Pt<sub>6</sub>Ga<sub>8</sub>Ge (No. 148); r2SCAN; unscreened plasma energy of free electrons: 4.61 eV; least unscreened plasma energy over polarisations: 3.18 eV; lowest plasmon: 15.15 eV; sunlight absorbed by an opaque piece: 42 %; daylight through a 10 nm film: 18 %; width of hyperbolic range: 0.00 eV
Y<sub>5</sub>AgTe<sub>4</sub> (No. 87); r2SCAN+rVV10; unscreened plasma energy of free electrons: 2.02 eV; least unscreened plasma energy over polarisations: 1.51 eV; lowest plasmon: 15.46 eV; plasmonic quality −ε1/ε2 at 633 nm: 0.06; sunlight absorbed by an opaque piece: 55 %; daylight through a 10 nm film: 55 %